{"formula": "Ru(0001) (clean surface)", "case": "bis(acetylacetonato)dicarbonylruthenium adsorbed, supercell area of 1.57 nm²", "xc": "RPBE//r2SCAN+rVV10", "remark": "not checked against measurements; the adsorbed molecule has a nearly broken bond", "non-dissociative adsorption energy (negative if bound) [eV]": 0.18}
{"formula": "Mo(110) (clean surface)", "case": "MoO2Cl2 adsorbed on a full inhibitor layer of (diethylamino)trimethylsilane (bound by SiMe3(NEt2) → C4H10N* + SiC3H9*; 1.3 per nm²), less one molecule per cell,, supercell area of 1.54 nm²", "xc": "optB88-vdW//r2SCAN+rVV10", "remark": "not checked against measurements", "non-dissociative adsorption energy (negative if bound) [eV]": -4.31}